Simulation summary

At the ωB97X-D3(BJ) level, the reaction of ZrF4 with SiH4 to form Zr(SiH3)F3 and HF in the gas phase shows a Zr–Si internuclear separation for the new bond in the first-listed product of 2.72 Å, a Mayer bond order between the newly bonded Zr and Si atoms in the first product of 0.92, a Hirshfeld charge q(Zr) in the first product of 0.88 e, a distance between the newly bonded H and F atoms in the second product of 0.93 Å and a Mayer bond index for the H-F bond formed in the second product of 0.97. At the harmonic transition-state theory on r²SCAN+rVV10//rev-vdW-DF2 level, SiCl(CH3)2* dissociation into SiClCH3* and CH3* on W(110) (remark: the same calculation in rev-vdW-DF2 missed its lab check on barriers; further bonds break past the saddle) shows a log10(kf/s⁻¹) at 200 °C of 7.3, a log10(kf/s⁻¹) at 300 °C of 8.3, a log10(kf/s⁻¹) at 400 °C of 9.0 and a log10(k_rev/s⁻¹) at 300 °C, per site at unit coverages of 5.7. According to transition-state theory on r²SCAN+rVV10, the reaction Mo(CO)6 → Mo(CO)5* + CO on a-HfO2 with a surface OH coverage of 6.7 per nm² (1.19 nm² slab cell, gas phase at 10 Pa) (remark: this method missed its lab check on sticking probabilities; one patch of a glass that a learned potential made) has a log10 of the net rate per site in s⁻¹ at 150 °C, ignoring competing reactions of -4.8, a log10 of the net rate per site in s⁻¹ at 250 °C, ignoring competing reactions of -3.9, a log10 of the net rate per site in s⁻¹ at 350 °C, ignoring competing reactions of -3.3 and a log10 of the net rate per site in s⁻¹ at 450 °C, ignoring competing reactions of -2.8. According to LAK on r²SCAN geometries, a Zn atom (bonded to 4 O; 2.54 Å from the defect) at interstitial H (charge -1; as a hydroxyl; nearest metals Zn at 2.3 Å, Zn at 2.3 Å, Zn at 2.5 Å, In at 2.7 Å and In at 3.1 Å) in amorphous In-Ga-Zn oxide (In:Ga:Zn = 4:2:3) (remark: such values missed their lab check; a learned potential made the glass; it may ionize in a larger cell; metals trap two of the electrons, and in HSE06 such forms are almost never as stable as charge +1; the sign means little, as η is near 1) has a C_Q (e²qQ/h) of ⁶⁷Zn of -26.0 MHz. According to DFT-r2SCAN, In_C in 4H-SiC (4H polytype, hexagonal carbon site, q = +2, 3 unpaired spins) has a distance of the indium atom from its nominal lattice position of 0.04 Å. According to DFT-HSE06, Si on Zn's site next to a vacancy of Zn in wurtzite ZnO (P63mc) (in its lowest form at each charge) (remark: not checked against measurements) has a lowest principal value of the elastic dipole tensor for q = +1, EF = E_VBM (positive = expansive) of -1.2 eV, a P2 (principal elastic dipole components ordered P1 ≤ P2 ≤ P3, positive = expansive), q = +1, EF = E_VBM of -0.5 eV and a largest principal elastic dipole component, q = +1, Fermi level referenced to and set at the VBM (positive sign for lattice dilation) of 3.2 eV. At the B3LYP-D4/C-PCM with no outer waters level, the FeF6³⁻ ion in water solution (high-spin octahedral, S = 5/2) shows a r(Fe–F) of 1.981 Å. According to B2GP-PLYP-D3(BJ)//ωB97X-D3(BJ), the gas-phase dissociative ionization e⁻ + SiMeI3 → SiI3⁺ + CH3 + 2 e⁻ (remark: not checked against measurements) has a thermochemical reaction threshold ΔE(0 K) of 10.70 eV. According to a collision-limit estimate on PBE0-D3(BJ), the gas-phase reaction Si(nPr)(NMe2)3 → Si(NMe2)3 + nPr (remark: not checked against measurements) has a log₁₀ of the upper-bound high-pressure-limit rate coefficient in s⁻¹ at 200 °C of -17.8, a log₁₀ of the upper-bound high-pressure-limit rate coefficient in s⁻¹ at 300 °C of -11.0 and a log₁₀ of the upper-bound high-pressure-limit rate coefficient in s⁻¹ at 400 °C of -6.2. According to transition-state theory on r²SCAN+rVV10, the reaction RuO4 → RuO3* + O* at a full inhibitor layer of butanal (bound by butanal → C4H7O* + ½ H2; 5.6 per nm²) on clean (100)-oriented TiN surface (1.78 nm² slab cell, gas phase at 10 Pa) (remark: not checked against measurements; a higher saddle may lie on the way; each molecule is taken to wait as the bound ion; from a constrained structure, not a true saddle; its electronic state is in doubt; the adsorbed precursor is ionized, so this holds only at about one per cell; the inhibitors move aside, over an unknown barrier; the top may be a constrained point on the way into the layer; with estimated vibrations) has an activation energy for reaction out of the adsorbed state from the Arrhenius equation at 250 °C of 0.81 eV, a log10 of the prefactor of the reaction from the adsorbed state in s⁻¹ at 250 °C of 12.1 and a log10 of the surface reaction rate constant relative to the adsorbed state, k in s⁻¹, T = 250 °C of 4.2. According to DD-PBE0 on HSE06 geometries, O_i in alpha-Al2O3 (R-3c, rhombohedral) (spin-1/2 center with charge -1 and roughly C2 symmetry) (remark: this charge is never the stable one) has a N↑ − N↓ summed over all Al atoms of -0.02 electrons and a N↑ − N↓ summed over all O atoms of 1.02 electrons. At the HSE06-D3(BJ)//r²SCAN+rVV10 with a ωB97M-V cluster correction level, the reaction SnH4(g) → SnH3* + H* (dissociative adsorption) at the two atoms of one dimer (bare Si and bare Si) on otherwise H-covered Si(001)-2×1 (2.36 nm² cell) (remark: r2SCAN+rVV10 missed its lab check on barriers; a lower path may exist) shows a forward reaction barrier from the adsorbed state of 0.02 eV, a TS energy vs. separated reactants of -0.58 eV and a barrier for the reverse reaction of 2.21 eV. At the DFT-r2SCAN level, migration of the platinum interstitial in InGaZnO4 (P2/m, monoclinic) (with its cations ordered, path: the lowest for long-range travel along one line, charge +2) (remark: a rival form or path lies close; not checked against measurements) shows a migration energy Em at ΔV/V0 = -1.5% (hydrostatic) of 2.234 eV, a migration energy Em at ΔV/V0 = +1.5% (hydrostatic) of 2.173 eV, a hopping barrier for (001) biaxial strain of -2% of 2.125 eV, a hopping barrier for (001) biaxial strain of +2% of 2.315 eV, an Em under [100] uniaxial stress at -1% strain of 2.228 eV and an Em under [100] uniaxial stress at +1% strain of 2.181 eV. At the ωB97X-D3(BJ) level, the product-side complex on the gas-phase ligand-exchange pathway from HfF4 + SiH2Cl2 to HfClF3 + SiH2ClF (singlet state) shows a scissile Hf–F bond distance of 2.39 Å, a Mayer bond order (MBO) of the Hf–F bond cleaved during the reaction of 0.18, a scissile Si–Cl bond distance of 3.25 Å, a Mayer bond order (MBO) of the Si–Cl bond cleaved during the reaction of 0.07, a distance between the Hf and Cl atoms that become bonded in the reaction of 2.38 Å and a Hf-Cl Mayer bond order (bond formed by the reaction) of 0.95. At the r²SCAN ΔSCF on HSE06 geometries level, an O atom (bonded to 2 Si at 1.64 to 1.65 Å with an angle of 142°; 0.4 Å into the Si0.5Ge0.5 from the interface) in a stack of SiO2/Si0.5Ge0.5(001) strained to Si (remark: atoms' shifts narrowly missed their lab check; one small model of the interface; the alloy is an ordered stand-in; includes this model's interface dipole) shows an O 1s binding energy shift relative to the average inside the amorphous SiO2 of -1.37 eV. At the r²SCAN+rVV10 level, wurtzite-type Al0.67Sc0.33N with zinc substituted on 2.08% and silicon on 2.08% of the cation sites (σ = 0, single SQS configuration, Al30Sc16SiZnN48) shows a mean BEC of Al perpendicular to c of 2.65 e, a mean Z*zz of Al (z ∥ c) of 2.78 e, a mean BEC of Sc perpendicular to c of 2.98 e, a mean Z*zz of Sc (z ∥ c) of 3.25 e, a mean BEC of Zn perpendicular to c of 1.76 e and a mean Z*zz of Zn (z ∥ c) of 1.87 e. At the HSE06 on r²SCAN geometries level, an O atom (neighbours Zn at 2.02 Å (which has 4 O), Zn at 2.02 Å (4 O), Zn at 2.06 Å (4 O), In at 2.14 Å (4 O); 2.36 Å from the defect) at an O vacancy (charge +1; the missing O was bonded to 2 In and 2 Zn; nearest metals Zn at 1.9 Å, In at 2.0 Å, In at 2.1 Å, Zn at 2.3 Å and Zn at 3.1 Å) in amorphous In-Zn oxide (In:Zn = 1:1) (remark: a learned potential made the glass; it may ionize in a larger cell; this form is never the stable one in HSE06) shows a site-projected s spin magnetisation (PAW sphere) of 0.007 electrons and an atomic p spin population (PAW sphere) of 0.043 electrons. At the LAK on r²SCAN geometries level, an O atom (bonded to 4 In; 2.92 Å from the defect) at interstitial H (charge -1; as a hydroxyl; nearest metals Zn at 2.5 Å, Ga at 2.5 Å, Zn at 2.5 Å, In at 2.6 Å and In at 2.8 Å) in amorphous mixed oxide of indium, gallium and zinc in the atomic proportions 3:1:1 (remark: such values missed their lab check; a learned potential made the glass; it may ionize in a larger cell; metals trap two of the electrons, and in HSE06 such forms are almost never as stable as charge +1; includes a lasting rearrangement of the glass) shows a ¹⁷O C_Q of 3.69 MHz. At the r²SCAN+rVV10 on rev-vdW-DF2 geometries level, an ordered monolayer of the amine C18H39N (R-NH2 → RNH2*, R = octadecyl) on clean anatase TiO2(101) surface (remark: not checked against measurements; a small difference, which magnifies errors) shows a differential reaction energy per molecule from 2.58 to 3.45 molecules/nm² (negative = favorable) of -2.5 eV and a differential reaction energy per molecule from 3.45 to 5.17 molecules/nm² (negative = favorable) of -2.5 eV. At the LAK + Landauer transport level, L12 Al3Sc Σ5 (310)[001] STGB containing S substituted for Al (0.95 solute atoms/nm²) (remark: the same calculation in r2SCAN missed its lab check on pure metals' clean boundaries; may not be converged) shows a change in specific resistance relative to the clean grain boundary of 0.33 fΩ m², an areal resistance of 2.14 fΩ m², a 1 − T̄ (T̄ = mean electron transmission probability) of 55.3 % and a Landauer G/A of 0.2580 ×10¹⁵ S/m². At the DFT-r2SCAN level, the 24 In atoms in amorphous In-Zn oxide (In:Zn = 1:2) (defect-free, quenched sample 2) (remark: not checked against measurements; a learned potential made the glass) shows an rms deviation of per-atom initial-state In 1s shifts from their mean of 0.24 eV, a lowest initial-state In 1s BE shift relative to the site average of -0.59 eV and a largest upward shift of the In 1s core-level binding energy from its site-averaged value (initial-state model) of 0.55 eV. At the rev-vdW-DF2 level, Ta(CH3)2Cl2* on the N-terminated ε-TaN(10-11) surface (remark: this method missed its lab check; some starts fell apart, so it may be short-lived) shows an energy of formation from Ta(s), CH4(g), HCl(g) and H2(g) of -3.41 eV. At the PBE0-D3(BJ)/SMD//B3LYP-D4 with 12 explicit outer waters level, the aqueous equilibrium [Cu(H2O)6]²⁺ + C2H4O7P2⁴⁻ ⇌ [Cu(C2H5O7P2)(OH)(H2O)2]²⁻ + 3 H2O (ligand, in any protonation state: 1-hydroxyethane-1,1-diphosphonate) (remark: the same calculation in ωB97M-V/SMD missed its lab check; the method's mean absolute error on like measurements is 2.2 log units) shows a log10 of the complex formation constant at 25 °C of 17.3. According to ωB97M-V//ωB97X-D3(BJ), the gas-phase dissociative ionization e⁻ + Hdmap → CH2NMe2⁺ + CH3CHOH + 2 e⁻ (parent molecule: 1-dimethylamino-2-propanol) has a thermochemical reaction threshold ΔE(0 K) of 8.85 eV.